Simulation summary

With r2SCAN+rVV10, we obtain for the reaction O-H* + HfI4 → O-HfI3* + HI at a full inhibitor layer of trimethoxy(propyl)silane (bound by Si(nPr)(OMe)3 + H* → SiC5H13O2* + CH4O; 2.8 per nm²) on amorphous SiO$_{2}$ surface bearing 4.1 OH groups per nm² (1.45 nm² supercell) (remark: one patch of a glass that a learned potential made; the slab has a lower form) a Bader charge of the reacting O atom at the transition state of -1.50 e, a Bader charge of the reacting H atom at the transition state of 0.04 e, a Bader charge of the reacting Hf atom at the transition state of 2.35 e and a Bader charge of the reacting I atom at the transition state of 0.01 e.